Simulation summary

Compound, Space group, Functional, Result
monoclinic YB₃O₆ (yttrium metaborate), "C2/c, No. 15", r²SCAN+rVV10, separation between the STH level and the top of the valence band 2.23 eV; stabilisation energy of the self-trapped hole relative to the delocalised hole 0.739 eV
monoclinic Th₃Sn₂N₂, "C2/m, No. 12", r²SCAN+rVV10, heat of formation -1.37 eV atom⁻¹
triclinic MgMnB₂O₅, "P1̄, No. 2", r²SCAN+U, theoretical density 3.35 g/cm³; energy above the convex hull of competing phases 0 meV/atom
cubic Sc₂PdAg, "Fm3̄m, No. 225", r2SCAN meta-GGA, heat of formation -0.57 eV atom⁻¹